Calculated properties

At the DFT-r2SCAN level, Ca1 O6 Pb2 Pt1 (space group Cmmm) (under uniaxial strain of +4.5% in the [100] direction) shows a strain energy of 15.19 meV atom⁻¹ and an axial stress under uniaxial loading (tensile positive) of 7.676 GPa.

According to DFT-r2SCAN, CaAlGa3O7 (space group P1) (+2% uniaxial strain along [010]) has a strain energy of 1.185 meV atom⁻¹ and an axial stress under uniaxial loading (tensile positive) of 1.457 GPa.

At the PBEsol+D3 level, Al3 In1 Sb4 (space group Pmm2) (under uniaxial strain of -0.8% in the [100] direction) shows a strain energy of 0.441 meV atom⁻¹ and an axial stress under uniaxial loading (tensile positive) of -0.602 GPa.

According to r2SCAN+D3(BJ)-ATM, In4N2PSb (space group P3m1) (-3% biaxial strain in the (0001) plane) (remark: doubtful) has a strain energy of 14.73 meV atom⁻¹.

According to PET-OMat-S (machine-learned potential), Ag3Sb (space group Pmmn) (+1.5% biaxial strain in the (010) plane) has a strain energy of 2.196 meV atom⁻¹ and a mean in-plane stress (negative in compression) of 1.230 GPa.

According to PBEsol+D3, InAlBP3 (space group Cm) (-1.2% uniaxial strain along [010]) has a strain energy of 1.202 meV atom⁻¹ and an axial stress under uniaxial loading (tensile positive) of -1.769 GPa.

According to PET-OMat-S (machine-learned potential), Cu3 Mg2 S4 Te1 (space group R3m) (under uniaxial strain of +1.5% in the [0001] direction) has a strain energy of 1.197 meV atom⁻¹ and an axial stress under uniaxial loading (tensile positive) of 1.178 GPa.

According to DFT-PBEsol, InGaAl2N4 (space group I-42m) (+2.4% biaxial strain in the (001) plane) has a strain energy of 8.619 meV atom⁻¹ and a mean in-plane stress (negative in compression) of 4.894 GPa.

According to MACE-MPA-0 (machine-learned potential), AlB2-type zirconium diboride (space group P6/mmm) (under biaxial strain of -1% in the (10$\bar{1}$0) plane) has a strain energy of 3.868 meV atom⁻¹ and a mean in-plane stress (negative in compression) of -5.984 GPa.

According to r2SCAN+SOC, Rb2TeO3 (space group P321) (+0.75% biaxial strain in the (0001) plane) has a strain energy of 0.464 meV atom⁻¹ and a mean in-plane stress (negative in compression) of 0.425 GPa.

At the Stillinger-Weber (force field) level, Cd1 Hg2 S5 Se1 Zn3 (space group Cm) (+3.6% biaxial strain in (001), no Poisson relaxation) shows a strain energy of 29.80 meV atom⁻¹ and a mean in-plane stress (negative in compression) of 5.435 GPa.

At the PET-OMAD-S (machine-learned potential) level, Ge1 In1 Te2 (space group R$\bar{3}$m) (+3% biaxial strain in (0001), no Poisson relaxation) shows a strain energy of 15.55 meV atom⁻¹ and a mean in-plane stress (negative in compression) of 2.857 GPa.